Calculated properties

r²SCAN+rVV10 predicts that Al6CoGa2 [P-62m] has a calculated electronic band gap of 0.0 eV.

HSE06 gives Ge4SSe2SnTe2 [C2/m] a calculated electronic band gap of 0.5 eV.

HSE06 predicts that Al3Ga3N2P4 [P3m1] has a calculated electronic band gap of 0.6 eV.

HSE06@PBE gives AlB2N3 [Cm] (pressure: 3 GPa) a calculated electronic band gap of 3.7 eV.

HSE06 predicts that Ge2InScTe5 [P3m1] (fixed ScGe2BiTe5 cell) has a calculated electronic band gap of 0.4 eV.

TPSSh gives CsKH2Cl4 [I422] a calculated electronic band gap of 6.5 eV.

evGW@r²SCAN gives F4O2Rb2Te [I4/m] a calculated electronic band gap of 8.5 eV.

HSEsol gives CuPt6Sb [P4/mmm] (P4/mmm ordering, 33% unlike pairs) a calculated electronic band gap of 0.0 eV.

HSE06 predicts that In2MgS3 [P-3m1] has a calculated electronic band gap of 0.0 eV.

PBEsol predicts that AlCo2InO8 [P-1] has a calculated electronic band gap of 0.0 eV.

HSE06+D3(BJ) gives C2H2N2S2 [Pbca] (at 1.5 GPa) a calculated electronic band gap of 3.8 eV.

HSE06 gives AlHfN6Zr4 [C2/m] ((001) in-plane biaxial strain of +1%, no out-of-plane cell relaxation) a calculated electronic band gap of 0.0 eV.